4H-SiC [P63mc, no. 186], (Ti_Si + Mg_Si) complex, 4H polytype, charge 0, spin 1, on the quasi-cubic site of Si and the quasi-cubic site of Si, about C1 symmetry, nucleus: Mg with 4 C at 2.04 to 2.14 Å, part of the defect, 2.14 Å from the atom with the most spin by HSE06 (remark: the ground state is unsure; the isotropic part lacks core polarization) → isotropic HFCC of magnesium-25 8.67 MHz, ²⁵Mg axial hyperfine parameter b (A∥ = a + 2b) 1.84 MHz
amorphous Nb2O5 with one added Ni atom, charge +1, Fermi level at mid-gap, mean over cells' lowest sites by r2SCAN (remark: not checked against measurements; a learned potential made the glass; charge or spin leaves the guest in some cells; the glass settled further in some cells) → formation energy in the Ni-rich limit (bulk Ni reference) -0.25 eV, solution energy relative to a free nickel atom -4.84 eV
cubic zinc-blende ZnO with 4.17% of the cations substituted by Co, stress-free, one quasi-random Zn46Co2O48 cell by PBEsol (remark: not checked against measurements; a structure has almost no gap, so the k-mesh may be too coarse) → energy above the wurtzite phase 11.8 meV per formula unit
Sn(NMe2)4 adsorbed on hydroxylated rutile SnO2(110), with 4.7 terminal OH and 4.7 bridging OH per nm², coverage 0.78 per nm², intact by rev-vdW-DF2//r2SCAN+rVV10 (remark: not checked against measurements; depends on the slab's thickness; at best metastable, as a reacted form is lower in r2SCAN+rVV10) → ΔE_ads (negative means binding) -0.93 eV
SiHCl3(ads) → SiHCl2(ads) + Cl(ads) on WSi2(112) (tetragonal, Si termination, O precoverage 12.9 nm⁻²), 1.24 nm² cell by optB88-vdW//rev-vdW-DF2 (remark: the same calculation in rev-vdW-DF2 missed its lab check on clean surfaces' barriers; the surface itself rearranges; may include a further rebuilding of the surface; the barrier may be too low, as DFT didn't follow the whole path) → activation energy from the adsorbed reactant 1.32 eV, reverse activation barrier from the separately adsorbed products 1.92 eV, apparent activation energy relative to the gas-phase reactant 0.66 eV
gas-phase conversion of BCl(OCH3)2 to B(OCH3)3 via protonolysis by CH3OH with release of HCl by r2SCAN-D4//ωB97X-D3(BJ) (remark: the same calculation in ωB97M-V missed its lab check on activation energies) → enthalpy of activation at 298 K (singlet pathway, from separated reactants) 14.5 kJ mol⁻¹
β-ZrF4 (100) facet, ligand transfer F* + SiHCl(CH3)2 → Cl* + SiHF(CH3)2, which hands Cl to a top Zr atom (originally bonded to 6 F), 1.54 nm² cell by HSE06-D3(BJ)//r2SCAN+rVV10 (remark: not checked against measurements) → E(most strongly bound state found) − E(separated reactants) -1.20 eV, ΔE_r from the lowest-energy bound state found to the separated products 1.07 eV
rutile TiO2 [P42/mnm], Os on Ti's site, charge -1, spin 1/2, about C2h symmetry, nucleus: O with 2 Ti at 1.87 to 1.93 Å and 1 Os at 2.06 Å, 2.06 Å from the atom with the most spin, mean of 2 alike by r2SCAN on HSE06 geometries → e²qQ/h for ¹⁷O -3.66 MHz, site spin magnetisation (Voronoi-cell integration) 0.004 electrons
hydroxylated α-cristobalite SiO2(101) (single silanols, 4.9 OH/nm²), band of the antisymmetric Hf-Cl stretch of Cl bonded to Hf (one mode per cell) at the reacting site after the step Mg-O-H* + HfCl4 → Mg-O-HfCl3* + HCl (earlier: MgCp2 binds at O-H and loses Cp as CpH, then H2O replaces the grafted group's Cp with OH, releasing CpH), 1.6 nm² cell by PBEsol (remark: not checked against measurements; the product may have lower forms; less sure, as it couples to atoms that were held) → surface-normal component of the infrared intensity per cell 39 km/mol
Hf0.5Zr0.5O2:(Al,P) in the polar Pca2₁ phase, on 3.12% and 3.12% of cation sites respectively, stress-free, one quasi-random Hf15Zr15AlPO64 cell, uniform polarization reversal with oxygen crossing the cation planes, through Pbcm by r2SCAN (remark: not checked against measurements) → switching barrier E_b 171.2 meV per formula unit, E_reversed − E_initial (dopants fixed in place) -14.3 meV per formula unit, spontaneous polarisation along c, taken as half the switched charge 78.2 μC/cm²
bare β-Si3N4(0001), surface Si atom (bonded to 3 N, and to Cl of the adsorbate; 0.1 Å below the adsorbate-free surface's top heavy atom) beside the adsorbed product of the step SiCl3* → SiCl2* + Cl* (earlier: Si2Cl6 dissociates at its bond to SiCl3; SiCl3 = trichlorosilyl), coverage 0.67 per nm² by HSE06 ΔSCF on r2SCAN+rVV10 geometries (remark: its lab check passed, but had no case like this; the surface is metastable, as it has a lower form; the product may have lower forms) → Si 2p3/2 core ionization energy (relative to the vacuum level of the surface with no adsorbate, calibrated using one experimental peak) 106.59 eV, Si 2p3/2 binding energy shift relative to the substrate peak -0.22 eV
ZrSi2 [Cmcm, no. 63], vacancy-assisted Al migration, on Si's site, paired with a vacancy of Si, axes c < a < b by optB86b-vdW on r2SCAN geometries (remark: not checked against measurements; activation energies built on it missed their lab check) → diffusion barrier along [001] 1.12 eV, upper estimate of the hopping barrier for two-dimensional migration within the (010) plane 1.13 eV, upper-bound activation energy for migration in three dimensions 1.99 eV, highest saddle-point energy for solute jumps, relative to the most stable solute–vacancy pair 0.83 eV
AlTi2N [P63/mmc, no. 194], vacancy-assisted Sb migration, on Al's site, paired with a vacancy of Al by RPBE on r2SCAN geometries (remark: the same calculation in r2SCAN missed its lab check) → activation energy for diffusion with a frozen-in vacancy concentration 0.35 eV
ZrHfO4 [Pc, no. 7], (Ta_Hf + N_O) complex, an ordered alloy, in its lowest form at each charge by DD-r2SCAN (remark: not checked against measurements) → relaxation volume in charge state -1 with the Fermi level at the valence band maximum 1.6 Å^3, trace of the relaxation volume tensor for q = -1, E_F at the CBM -0.5 Å^3
Ge(111), with one H on each top Ge atom, etch step (*Ge)GeH2Cl + HCl(g) → *GeH + GeH2Cl2(g) (HCl breaking the last Ge-Ge back bond), 1.25 nm² cell by transition-state theory on r2SCAN+rVV10 (remark: this method missed its lab check on barriers) → log10(r/s⁻¹) for barrier crossing per vacant site from the gas at 1 Torr and 25 °C -21.3, log10(r/s⁻¹) for barrier crossing per vacant site from the gas at 1 Torr and 250 °C -10.8, log10(r/s⁻¹) for barrier crossing per vacant site from the gas at 1 Torr and 600 °C -5.1, common logarithm of the rate coefficient in s⁻¹ for crossing the barrier from the adsorbed state at 25 °C -15.5, common logarithm of the rate coefficient in s⁻¹ for crossing the barrier from the adsorbed state at 250 °C -3.6
alpha-Al2O3 [R-3c], Ca on Al's site, charge 0, spin 1/2, about C1 symmetry, nucleus: Ca with 6 O at 2.08 to 2.31 Å, part of the defect, 2.15 Å from the atom with the most spin by PBEsol on HSE06 geometries (remark: the isotropic part lacks core polarization) → ⁴³Ca Fermi-contact hyperfine constant -4.57 MHz, anisotropic ⁴³Ca hyperfine constant b (A∥ = a + 2b) -4.44 MHz
Mo3Si [Pm-3n], Cr on Mo's site, rich limits set by the pure elements or spontaneous vacancies, ignoring other compounds by RPBE on r2SCAN geometries (remark: not checked against measurements) → solution energy of Cr under Mo-rich conditions, relative to bulk Cr 0.24 eV, solution energy of Cr under Si-rich conditions, relative to bulk Cr -0.17 eV
gaseous MnCp(CO)2(OH2), name: aquadicarbonyl(cyclopentadienyl)manganese by binary-encounter-Bethe (BEB) theory on G0W0 levels//ωB97X-D3(BJ) (remark: not checked against measurements) → total electron-impact ionization cross section at 50 eV 23.5 Å², total electron-impact ionization cross section at 70 eV 25.4 Å², total electron-impact ionization cross section at 100 eV 25.4 Å², total electron-impact ionization cross section at 200 eV 21.2 Å², total electron-impact ionization cross section at 500 eV 13.0 Å², total electron-impact ionization cross section at 1000 eV 8.06 Å²
dissociation of adsorbed SiH3CH3 into adsorbed CH3 and SiH3 on Si-terminated NbSi2(10-12) with 16.3 preadsorbed F atoms per nm², 1.53 nm² cell by rev-vdW-DF2 (remark: not checked against measurements; the surface itself rearranges; it may split as it lands; the layer rearranges into a higher form than its reference, and a lower one may exist; the layer has a lower arrangement that the search missed; may include a further rebuilding of the surface) → ΔE_r (each adsorbed species calculated separately) 0.68 eV
hexagonal La2O3 [P-3m1, no. 164], (Y_La + Si_La) complex, charge +1, C1 but nearly Cs symmetry, local vibrational mode: the highest of 4, mainly a stretch of O-Si by r2SCAN (remark: its lab check passed, but had no case like this) → harmonic vibrational frequency 875 cm^-1, harmonic frequency with the defect's ²⁸Si replaced by ³⁰Si 862 cm^-1, harmonic vibrational frequency with ¹⁸O substituted for ¹⁶O at an O site 1.64 Å from the defect Si atom 857 cm^-1
reaction Ti(CH3)Cl3* → Ti(CH2)Cl3* + H* on Si-terminated C54-TiSi2(111) precovered with 17.6 H per nm², 1.36 nm² cell by rev-vdW-DF2 (remark: this method missed its lab check on clean surfaces' barriers; the surface itself rearranges; the layer rearranges into a higher form than its reference, and a lower one may exist; it may split as it lands; the layer has a lower arrangement that the search missed; the search may have missed a lower arrangement of the layer; may include a further rebuilding of the surface) → activation energy from the adsorbed reactant 1.48 eV
AlSb [F-43m], (100) surface, 18.5 Å slab, relaxed in the 1×1 cell, cut between atomic planes 1.54 Å apart, with Al outermost on one side and Sb on the other, on the side cut with Al outermost, for the Al atom 1.74 Å below the outermost atom by r2SCAN (remark: the clean faces are a reconstruction, which may need heat to form; may depend on the slab's thickness) → out-of-plane displacement Δz from the bulk site (positive outward) 0.03 Å, lateral atomic relaxation from the bulk-truncated position 0.03 Å, Bader charge 1.42 e, shortest Al-Sb interatomic distance 2.687 Å
reaction Hf(NH2)CpCl* → HfCp(NH)Cl* + H* on Hf/N-terminated HfN(100) by harmonic transition-state theory on RPBE//rev-vdW-DF2 (remark: the barrier may be too low, as DFT didn't follow the whole path) → log10 of the forward rate coefficient in s⁻¹ at 200 °C 5.2, log10 of the forward rate coefficient in s⁻¹ at 300 °C 6.6, log10 of the forward rate coefficient in s⁻¹ at 400 °C 7.5, lg(k_rev/s⁻¹) at 300 °C, site-normalised, unit coverages 1.0
one Se atom on free-standing pristine monolayer 1H-WSe2 by r2SCAN+rVV10 (remark: r2SCAN+rVV10 missed the one such barrier measured; bonds of the sheet break open; new bonds form within the sheet; the atom probably desorbs more easily than it passes; the top is a crossing of two spin states, not a saddle; changing places with one of the sheet's atoms may be far easier) → penetration barrier through the sheet from the landing site 5.51 eV